Simulation summary

formula & case & functional & remark & result \\
\hline
unsupported (001) nanosheet comprising 6 cationic layers of t-ZrO2 (P42/nmc) & reference cell for hkl: 3.6 × 3.6 × 5.2 Å, adsorbate loading per face: 2 HF per 26 Å² & HSE06 on r2SCAN+rVV10 geometries & not checked against measurements; it may have no barrier to the lower form; sensitive to the arrangement of H; only metastable & absolute electrostatic potential energy difference between the vacuum regions on either side of the slab 0.01 eV; ΔIP vs. bare film (bulk VBM reference, mean of both surfaces) -0.02 eV \\
slab model of the monoclinic Hf0.5Zr0.5O2 (-111) surface (P21/c, free-standing, 5 cation layers) & alternately stacked Hf and Zr planes, NH replacing O at a coverage of 2 per 44 Å² cell on each face & PBEsol on r2SCAN+rVV10 geometries & not checked against measurements; sensitive to the arrangement of H & absolute electrostatic potential energy difference between the vacuum regions on either side of the slab 0.02 eV \\
a free-standing (110) film of 6 cation layers cut from tetragonal (P42/nmc) HfO2 & indexed on a 3.6 × 3.6 × 5.2 Å cell, with 4 H2O taken up on each face per 26 Å² cell & PBEsol on r2SCAN+rVV10 geometries & not checked against measurements; some molecules are loosely bound and turn easily; sensitive to the arrangement of H & absolute electrostatic potential energy difference between the vacuum regions on either side of the slab 0.01 eV \\